* tetragonal Mg-Zr compound Mg3Zr in P4/nmm: DFT-r2SCAN field gradient Vzz (Zr) -1.50 ×10²¹ V/m², field gradient's asymmetry (Zr) 0.00, quadrupole coupling size (Zr) 6.40 MHz, highest NQR line (Zr) 1.92 MHz